Calculated properties

Ca6FP3 (Cmc2_1, no. 36)
functional: r2SCAN+rVV10
(ρλ)_max (worst transport axis): 93.3 ×10⁻¹⁶ Ω m²
current spin polarization: 68 %

Cu2HgMnS4 (I-42m)
functional: r2SCAN
(ρλ)_max (worst transport axis): 38.4 ×10⁻¹⁶ Ω m²
current spin polarization: 100 %

Ga3Ir2Pd (P4/mmm, no. 123)
functional: r2SCAN
(ρλ)_max (worst transport axis): 15.9 ×10⁻¹⁶ Ω m²

CoPt5 (C2/m)
functional: r2SCAN
(ρλ)_max (worst transport axis): 9.78 ×10⁻¹⁶ Ω m²
current spin polarization: 6 %

Ni5PdAl6 (Cmmm)
functional: r2SCAN
(ρλ)_max (worst transport axis): 8.63 ×10⁻¹⁶ Ω m²

IrNb3Te6 (P6322)
functional: r2SCAN
(ρλ)_max (worst transport axis): 92.0 ×10⁻¹⁶ Ω m²

Rh7Si4Zr3 (C2/m, no. 12)
functional: r2SCAN
(ρλ)_max (worst transport axis): 29.4 ×10⁻¹⁶ Ω m²

Au3Ca2Ga4Ge (P-4m2, no. 115)
functional: r2SCAN
(ρλ)_max (worst transport axis): 22.1 ×10⁻¹⁶ Ω m²

Cu4Sb2Sr (P4_2/mnm, no. 136)
functional: r2SCAN
(ρλ)_max (worst transport axis): 30.0 ×10⁻¹⁶ Ω m²

Fe2Ir (C2/m, no. 12)
functional: r2SCAN
(ρλ)_max (worst transport axis): 13.0 ×10⁻¹⁶ Ω m²
current spin polarization: 58 %

ScMg2Pd5 (I4/mmm)
functional: r2SCAN
(ρλ)_max (worst transport axis): 17.8 ×10⁻¹⁶ Ω m²

Al8CoY2 (P4/mmm, no. 123)
functional: r2SCAN
(ρλ)_max (worst transport axis): 40.3 ×10⁻¹⁶ Ω m²

CdZr2 (I4/mmm, no. 139)
functional: r2SCAN
(ρλ)_max (worst transport axis): 17.9 ×10⁻¹⁶ Ω m²

AgLaRh (Cmcm, no. 63)
functional: r2SCAN
(ρλ)_max (worst transport axis): 28.8 ×10⁻¹⁶ Ω m²

CaCu5-type Cu5La (P6/mmm, no. 191)
functional: r2SCAN
(ρλ)_max (worst transport axis): 14.4 ×10⁻¹⁶ Ω m²

BiGa2In9 (P4/mmm, no. 123)
functional: r2SCAN
(ρλ)_max (worst transport axis): 11.0 ×10⁻¹⁶ Ω m²

Ti4In (Immm)
functional: r2SCAN
(ρλ)_max (worst transport axis): 55.8 ×10⁻¹⁶ Ω m²

CaLaPd4Si4 (P4/mmm, no. 123)
functional: r2SCAN
(ρλ)_max (worst transport axis): 12.8 ×10⁻¹⁶ Ω m²

Pt3Zn2Al (P-3m1)
functional: r2SCAN
(ρλ)_max (worst transport axis): 8.67 ×10⁻¹⁶ Ω m²

PtAuIn (Pmc21)
functional: r2SCAN
(ρλ)_max (worst transport axis): 23.9 ×10⁻¹⁶ Ω m²

CaHgSi (Cmcm)
functional: r2SCAN
(ρλ)_max (worst transport axis): 36.5 ×10⁻¹⁶ Ω m²

Au2CaGeSn (P4/nmm, no. 129)
functional: r2SCAN
(ρλ)_max (worst transport axis): 14.5 ×10⁻¹⁶ Ω m²

Sr2Ag3In4Al (P-4m2)
functional: r2SCAN
(ρλ)_max (worst transport axis): 24.1 ×10⁻¹⁶ Ω m²

CuNSc3 (Cmcm, no. 63)
functional: r2SCAN
(ρλ)_max (worst transport axis): 96.1 ×10⁻¹⁶ Ω m²
current spin polarization: 2 %